DFT results

interstitially incorporated O2 molecule in amorphous InGaZnO4 prepared by melt quenching at 3 K/ps, at a site beside a void where it rests at charge 0 as a triplet O2 molecule, with O bonded to Zn at 2.25 Å, and O bonded to In at 2.52 Å by r²SCAN (remark: a learned potential made the glass; not checked against measurements, and a related check on crystals missed; one site in one model) → effective electron correlation energy (U) 0.45 eV